Computed values

Calculations on the (100) surface of Nb3Ge2 (P4/mbm) (3.4 Å film) with HSE03 yield an E<sub>vac</sub> − E<sub>F</sub> of 4.28 eV.
With r2SCAN+rVV10, we obtain for the (110) facet of tetragonal Ni<sub>3</sub>RuY<sub>4</sub> (P4/mmm, No. 123) (d<sub>slab</sub> = 7.1 Å) an E<sub>vac</sub> − E<sub>F</sub> of 3.55 eV.
With r²SCAN, we obtain for the (010) facet of orthorhombic Ni<sub>3</sub>La<sub>3</sub>Ge<sub>2</sub> (Cmcm, No. 63) (d<sub>slab</sub> = 10.3 Å) an E<sub>vac</sub> − E<sub>F</sub> of 2.30 eV.
Calculations on the (110) facet of tetragonal GaRu<sub>4</sub>Sc<sub>5</sub> (P4/mmm, No. 123) (d<sub>slab</sub> = 9.1 Å) with r²SCAN yield an E<sub>vac</sub> − E<sub>F</sub> of 4.02 eV.
With r2SCAN+rVV10, we obtain for the (100) facet of tetragonal ZrNiGeAs (P4/nmm, No. 129) (d<sub>slab</sub> = 5.6 Å) an E<sub>vac</sub> − E<sub>F</sub> of 4.55 eV.
Calculations on the (110) surface of Co5Ga4Al (P4/mmm) (6.0 Å film) with HSE06 yield an E<sub>vac</sub> − E<sub>F</sub> of 4.72 eV.
With vdW-DF2, we obtain for the (001) surface of ZrMoGe (Pnma) (12.4 Å film) an E<sub>vac</sub> − E<sub>F</sub> of 3.91 eV.
Calculations on the (110) facet of tetragonal Zn<sub>5</sub>Ir<sub>4</sub> (I4/mmm, No. 139) (d<sub>slab</sub> = 22.5 Å) with r²SCAN yield an E<sub>vac</sub> − E<sub>F</sub> of 5.10 eV.
With LDA, we obtain for the (100) facet of orthorhombic InNiMg (Pnma, No. 62) (d<sub>slab</sub> = 12.8 Å) an E<sub>vac</sub> − E<sub>F</sub> of 3.98 eV.
With HSE06, we obtain for a (100)-oriented film of Al<sub>2</sub>InZn<sub>2</sub> (thickness ≈ 10 Å, indices referred to the ordered cell) an E<sub>vac</sub> − E<sub>F</sub> of 4.45 eV.
Calculations on a (100)-oriented film of AgKF<sub>5</sub> (thickness ≈ 13 Å, indices referred to the ordered cell) with LDA yield an E<sub>vac</sub> − E<sub>F</sub> of 9.23 eV.
Calculations on the (001) facet of tetragonal Au<sub>4</sub>Nb (I4/mmm, No. 139) (d<sub>slab</sub> = 10.2 Å) with r2SCAN+SOC yield an E<sub>vac</sub> − E<sub>F</sub> of 5.06 eV.
Calculations on the (110) facet of tetragonal VZr<sub>3</sub>HfN<sub>5</sub> (I4mm, No. 107) (d<sub>slab</sub> = 4.5 Å) with PBEsol (remark: not the ground state) yield an E<sub>vac</sub> − E<sub>F</sub> of 2.78 eV.
With PBEsol+D3(BJ), we obtain for the (100) facet of orthorhombic AgAu<sub>5</sub> (Cmmm, No. 65) (d<sub>slab</sub> = 12.4 Å) an E<sub>vac</sub> − E<sub>F</sub> of 4.90 eV.
With HSE12s, we obtain for the (010) facet of monoclinic Fe<sub>9</sub>Ge (C2/m, No. 12) (d<sub>slab</sub> = 4.0 Å) an E<sub>vac</sub> − E<sub>F</sub> of 4.47 eV.
Calculations on a (10-10)-oriented film of AlGa<sub>2</sub>Zr<sub>6</sub> (thickness ≈ 13 Å, indices referred to the ordered cell, Zn substituted for the outermost Ga) with LDA yield an E<sub>vac</sub> − E<sub>F</sub> of 3.87 eV.